crystal, case, theory, remark, result
amorphous HfO2 film surface with an areal OH density of 6.7/nm², "reaction Ru(tmm)(CO)3 → Ru(tmm)(CO)2* + CO (Ru(tmm)(CO)3 = tricarbonyl(trimethylenemethane)ruthenium) at a full inhibitor layer of acetic acid (bound by AcOH + OH* → C2H3O2* + H2O; 6.7 per nm²), less one molecule per cell,, lateral cell area 1.19 nm², under 10 Pa of gas", transition-state theory on HSE06-D3(BJ)//r2SCAN+rVV10, "not checked against measurements; a surface atom is drawn up, over an unknown barrier; from a constrained structure, not a true saddle; one patch of a glass that a learned potential made; the final products' energy is unknown; with estimated vibrations", "log10(r_net / s⁻¹) per site at 150 °C, competing reactions neglected -55.3; log10(r_net / s⁻¹) per site at 250 °C, competing reactions neglected -44.9; log10(r_net / s⁻¹) per site at 350 °C, competing reactions neglected -37.7"
methylated amorphous SiO2 with 2.8 × 10¹⁴ Si-CH3/cm² and 1.4 × 10¹⁴ OH/cm² (SiOCH model), "reaction Ru(dmbd)(CO)3 → Ru(dmbd)(CO)2* + CO (Ru(dmbd)(CO)3 = tricarbonyl(2,3-dimethylbutadiene)ruthenium) at a full inhibitor layer of bis(dimethylamino)dimethylsilane (bound by SiMe2(NMe2)2 + H* → SiC4H12N* + C2H7N; 0.7 per nm²), lateral cell area 1.45 nm², under 10 Pa of gas", transition-state theory on HSE06-D3(BJ)//r2SCAN+rVV10, "not checked against measurements; a spectator ligand has slipped on or left its metal; from a constrained structure, not a true saddle; one patch of a glass that a learned potential made; the constraint may raise the top; the slab may have a lower form; the true top may be higher; with estimated vibrations", "log10(r_net / s⁻¹) per site at 150 °C, competing reactions neglected -29.4; log10(r_net / s⁻¹) per site at 250 °C, competing reactions neglected -24.1; log10(r_net / s⁻¹) per site at 350 °C, competing reactions neglected -20.4"
bare Ru(0001) slab, "reaction HfCpCl3 → C5H4Cl3Hf* + H* (by C-H scission; HfCpCl3 = trichloro(cyclopentadienyl)hafnium) at a full inhibitor layer of (dimethylamino)trimethylsilane (bound by SiMe3(NMe2) → SiC5H14N* + ½ H2; 1.9 per nm²), lateral cell area 1.57 nm², under 10 Pa of gas", transition-state theory on optB88-vdW//r2SCAN+rVV10, "not checked against measurements; from a constrained structure, not a true saddle; the inhibitors move aside, over an unknown barrier; the top may be a constrained point on the way into the layer; with estimated vibrations", "log10(r_net / s⁻¹) per site at 150 °C, competing reactions neglected -2.5; log10(r_net / s⁻¹) per site at 250 °C, competing reactions neglected -2.4; log10(r_net / s⁻¹) per site at 350 °C, competing reactions neglected -2.3"
bare Cu(111), "reaction Hf(NEtMe)4 → Hf(NEtMe)3* + NEtMe* (Hf(NEtMe)4 = tetrakis(ethylmethylamido)hafnium) at a full inhibitor layer of pyridine (bound by pyridine → C5H4N* + ½ H2; 4.7 per nm²), less one molecule per cell,, 1.48 nm² cell, gas at 10 Pa", transition-state theory on rev-vdW-DF2//r2SCAN+rVV10, "not checked against measurements; from a constrained structure, not a true saddle; the final products' energy is unknown; with estimated vibrations", "log10(r_net / s⁻¹) per site at 150 °C, competing reactions neglected -33.7; log10(r_net / s⁻¹) per site at 250 °C, competing reactions neglected -28.4; log10(r_net / s⁻¹) per site at 350 °C, competing reactions neglected -24.7"
"NH2/NH-terminated amorphous Si3N4 (4.3 NH2/nm², 4.3 NH/nm²)", "reaction N-H* + ZrCp(NMe2)3 → N-Zr(NMe2)3* + CpH (ZrCp(NMe2)3 = (cyclopentadienyl)tris(dimethylamido)zirconium), lateral cell area 1.16 nm², under 10 Pa of gas", transition-state theory on ωB97M-V//r2SCAN+rVV10, r2SCAN+rVV10 missed its lab check on sticking probabilities; includes a surface proton's move; its edge-sharing tetrahedra may be unusually reactive; one patch of a glass that a learned potential made; the slab has a lower form; with estimated vibrations, "log10(r_net / s⁻¹) per site at 150 °C, competing reactions neglected -10.7; log10(r_net / s⁻¹) per site at 250 °C, competing reactions neglected -9.5; log10(r_net / s⁻¹) per site at 350 °C, competing reactions neglected -8.6; log10(r_net / s⁻¹) per site at 450 °C, competing reactions neglected -8.0"
bare Mo(110), "reaction MoCl5 → MoCl5* (between the inhibitors) at a full inhibitor layer of butylamine (bound by BuNH2 → C4H10N* + ½ H2; 5.9 per nm²), 1.54 nm² cell, gas at 10 Pa", transition-state theory on optB88-vdW//r2SCAN+rVV10, "not checked against measurements; each molecule is taken to wait as the bound ion; from a constrained structure, not a true saddle; the adsorbed precursor is ionized, so this holds only at about one per cell; the inhibitors move aside, over an unknown barrier; the top may be a constrained point on the way into the layer; with estimated vibrations", "log10(r_net / s⁻¹) per site at 250 °C, competing reactions neglected -12.0; log10(r_net / s⁻¹) per site at 400 °C, competing reactions neglected -8.8; log10(r_net / s⁻¹) per site at 550 °C, competing reactions neglected -7.3"
amorphous Al2O3 film surface with an areal OH density of 7.2/nm², "reaction O-H* + AlMe2(OiPr) → O-AlMe2* + iPrOH (AlMe2(OiPr) = isopropoxodimethylaluminium) at a full inhibitor layer of aniline (bound by aniline + OH* → C6H6N* + H2O; 4.5 per nm²), less one molecule per cell,, lateral cell area 1.11 nm², under 10 Pa of gas", transition-state theory on rev-vdW-DF2//r2SCAN+rVV10, not checked against measurements; an unconfirmed saddle; one patch of a glass that a learned potential made; the slab has a lower form; with estimated vibrations, "log10(r_net / s⁻¹) per site at 150 °C, competing reactions neglected -6.7; log10(r_net / s⁻¹) per site at 250 °C, competing reactions neglected -6.6; log10(r_net / s⁻¹) per site at 350 °C, competing reactions neglected -6.5"
bare W(110), "reaction Ru(dmpd)2 → C14H21Ru* + H* (by C-H scission; Ru(dmpd)2 = bis(2,4-dimethylpentadienyl)ruthenium), 1.13 nm² cell, gas at 10 Pa", transition-state theory on optB88-vdW//r2SCAN+rVV10, r2SCAN+rVV10 missed its lab check on sticking probabilities; crowded by its periodic images; the adsorbed molecule has a nearly broken bond, "log10(r_net / s⁻¹) per site at 150 °C, competing reactions neglected 4.2; log10(r_net / s⁻¹) per site at 250 °C, competing reactions neglected 4.1; log10(r_net / s⁻¹) per site at 350 °C, competing reactions neglected 4.1; log10(r_net / s⁻¹) per site at 450 °C, competing reactions neglected 4.1"
bare TiN(100), "reaction [C6H13S]* + MoCl5 → Cl* + [C6H13S]MoCl4 at a full inhibitor layer of hexanethiol (bound by HexSH → C6H13S* + ½ H2; 5.6 per nm²), less one molecule per cell,, 1.78 nm² cell, gas at 10 Pa", transition-state theory on r2SCAN+rVV10, "not checked against measurements; from a constrained structure, not a true saddle; the adsorbed precursor is ionized, so this holds only at about one per cell; the products lie above the transition state; with estimated vibrations", "log10(r_net / s⁻¹) per site at 250 °C, competing reactions neglected 4.1; log10(r_net / s⁻¹) per site at 400 °C, competing reactions neglected 3.5; log10(r_net / s⁻¹) per site at 550 °C, competing reactions neglected 2.7"
"Si(100)-2×1:H, with a single H on every dimer atom", "reaction Si-H* + HfCl4 → Si-HfCl3* + HCl, lateral cell area 1.18 nm², under 10 Pa of gas", transition-state theory on rev-vdW-DF2//r2SCAN+rVV10, this method missed its lab check on sticking probabilities; with estimated vibrations, "log10(r_net / s⁻¹) per site at 150 °C, competing reactions neglected -15.6; log10(r_net / s⁻¹) per site at 250 °C, competing reactions neglected -12.7; log10(r_net / s⁻¹) per site at 350 °C, competing reactions neglected -10.7; log10(r_net / s⁻¹) per site at 450 °C, competing reactions neglected -9.3"
"hydroxylated ZrO2(-111) in the monoclinic phase, with 4.5 bridging OH/nm²", "reaction [C2H5O]* + Hf(NMe2)4 → NMe2* + [C2H5O]Hf(NMe2)3 (Hf(NMe2)4 = tetrakis(dimethylamido)hafnium) at a full inhibitor layer of ethanol (bound by EtOH + OH* → C2H5O* + H2O; 4.5 per nm²), lateral cell area 1.33 nm², under 10 Pa of gas", transition-state theory on HSE06-D3(BJ)//r2SCAN+rVV10, "not checked against measurements; from a constrained structure, not a true saddle; other bonds change too; with estimated vibrations", "log10(r_net / s⁻¹) per site at 150 °C, competing reactions neglected -17.5; log10(r_net / s⁻¹) per site at 250 °C, competing reactions neglected -15.7; log10(r_net / s⁻¹) per site at 350 °C, competing reactions neglected -14.5"
"Cu2O(100) with a bridging OH density of 5.6 nm⁻², as a model of the native oxide on Cu", "reaction HfCl4 → HfCl3* + Cl* at a full inhibitor layer of aniline (bound by aniline + OH* → C6H6N* + H2O; 4.2 per nm²), less one molecule per cell,, lateral cell area 1.43 nm², under 10 Pa of gas", transition-state theory on HSE06-D3(BJ)//r2SCAN+rVV10, "not checked against measurements; a lower path may exist; from a constrained structure, not a true saddle; the product can fall back, so it assumes a further step that takes 1 s; the top may be a constrained point on the way into the layer; with estimated vibrations", "log10(r_net / s⁻¹) per site at 150 °C, competing reactions neglected 4.1; log10(r_net / s⁻¹) per site at 250 °C, competing reactions neglected 4.1; log10(r_net / s⁻¹) per site at 350 °C, competing reactions neglected 3.5"